Simulation summary

1. fourfold-coordinated vacancy adjacent to one La dopant in polar HfO2 at Δμ(O) = −2 eV: r2SCAN (Freysoldt) lattice relaxation energy for the first electron 1.09 eV, optical trap depth E_opt for the first electron 2.97 eV, U_eff 0.472 eV, EB 1.36 eV